Q: What does LDA give for the point defect V_Cu (q = 0) (site 3 of 3) in AlCu3Ni4 [Pmm2] (32-atom cell)?
A: The density of states within about 0.4 eV of the Fermi level is 0.829 states/eV per atom.

Task: estimate the LDA result for Mo substituting for W in NbWMn4 [F-43m] (1 in 4).
Answer: density of states within about 0.4 eV of the Fermi level 1.423 states/eV per atom and largest spin moment on one atom 0.005 μB

Task: estimate the r²SCAN+D3(BJ) result for the point defect S_C in vanadium aluminum carbide MAX phase [P63/mmc] (1 in 8).
Answer: density of states within about 0.4 eV of the Fermi level 0.565 states/eV per atom

Task: estimate the HSE06 result for Hf substituting for Nb in TiTa6Nb2 [P-3m1] (1 in 8).
Answer: density of states within about 0.4 eV of the Fermi level 1.076 states/eV per atom

Task: estimate the r²SCAN+SOC result for La6YS8 [I4/mmm].
Answer: density of states within about 0.4 eV of the Fermi level 0.448 states/eV per atom

Q: What does LDA give for the point defect Ti_Al in Al2Pd [Fm-3m] (1 in 32) (remark: doubtful)?
A: The density of states within about 0.4 eV of the Fermi level is 0.396 states/eV per atom.

Q: What does r²SCAN+rVV10 give for Sn3Y4La2O2 [I4/mmm]?
A: The density of states within about 0.4 eV of the Fermi level is 0.519 states/eV per atom.

Task: estimate the r²SCAN result for MnCo2Sn3 [Cmmm].
Answer: density of states within about 0.4 eV of the Fermi level 0.619 states/eV per atom, spin polarisation near the Fermi level -11.59 % and largest spin moment on one atom 3.428 μB

Q: What does r²SCAN give for Ag substituting for Ni in Ir4Ni [R-3m] (1 in 7)?
A: The density of states within about 0.4 eV of the Fermi level is 1.052 states/eV per atom.

Q: What does r²SCAN give for the point defect Ar_i (q = 0) in CoIrSr2Si2 [P-4m2] (24-atom cell)?
A: The density of states within about 0.4 eV of the Fermi level is 0.468 states/eV per atom.

Q: What does PBEsol give for the point defect Pd_Pt (site 1 of 2) in Al16Pt7Ti6 [Fm-3m] (1 in 7)?
A: The density of states within about 0.4 eV of the Fermi level is 0.352 states/eV per atom.

Task: estimate the HSE12s result for the point defect Lu_Ta (14-fold site) in Ta2Se [P4/nmm] (1 in 16).
Answer: density of states within about 0.4 eV of the Fermi level 0.424 states/eV per atom

Task: estimate the TASK result for W2Co3Ni3 [R32].
Answer: density of states within about 0.4 eV of the Fermi level 0.772 states/eV per atom

Q: What does r²SCAN give for LaMo11Ir4 [P1] (far pair) (remark: doubtful: the cells may differ in a second way, such as a distortion that only some of them made, so their differences needn't come from the stated change)?
A: The density of states within about 0.4 eV of the Fermi level is 0.948 states/eV per atom and the interaction energy of the pair (negative for attraction) is -0.738 eV.

Q: What does OFR2 give for MgCdZr6 [Cmmm]?
A: The density of states within about 0.4 eV of the Fermi level is 0.979 states/eV per atom and the energy of mixing from MgZr3 and CdZr3 in the I4/mmm structure is 3.065 meV/atom.

Task: estimate the r²SCAN+D4 result for the point defect V_N (q = 0) (site 3 of 3) in Ga6N3P2As [Pm] (24-atom cell).
Answer: density of states within about 0.4 eV of the Fermi level 0.130 states/eV per atom

Q: What does r²SCAN+D3(BJ) give for the point defect P_Se (next to 2 Mo and 1 Ta) in MoTaSe4 [Pmma] (1 in 16)?
A: The density of states within about 0.4 eV of the Fermi level is 0.486 states/eV per atom.

Q: What does HSE12 give for Ni6Ru8IrCu [C2/m]?
A: The density of states within about 0.4 eV of the Fermi level is 0.708 states/eV per atom and the energy of mixing from CuRu4Ni3 and IrRu4Ni3 in the P2/m structure is 4.690 meV/atom.

Q: What does HSE06 give for NiCoSi [Pnma]?
A: The density of states within about 0.4 eV of the Fermi level is 0.532 states/eV per atom.

Task: estimate the HSE12s result for the point defect Pt_i (q = 0) in SnAlPt5 [P4/mmm] (28-atom cell).
Answer: density of states within about 0.4 eV of the Fermi level 0.342 states/eV per atom

Q: What does LDA give for In2GeSTe2 [I4mm]?
A: The density of states within about 0.4 eV of the Fermi level is 0.402 states/eV per atom.

Q: What does HSE06 give for the point defect V_Ni (q = 0) (site 2 of 2) in Al4AgNi3 [P4/mmm] (32-atom cell)?
A: The density of states within about 0.4 eV of the Fermi level is 0.254 states/eV per atom.

Task: estimate the r²SCAN+rVV10 result for Ag substituting for Co (next to 1 Co, 2 Fe, 7 Ni and 2 Pd) in Fe3Co3PdNi9 [Pm] (1 in 6).
Answer: density of states within about 0.4 eV of the Fermi level 0.769 states/eV per atom, spin polarisation near the Fermi level -65.57 %, net spin moment of the cell 40.28 μB and largest spin moment on one atom 3.143 μB

Task: estimate the r²SCAN result for the point defect V_O (q = 0) in In2Y4O [I4/mmm] (35-atom cell).
Answer: density of states within about 0.4 eV of the Fermi level 0.470 states/eV per atom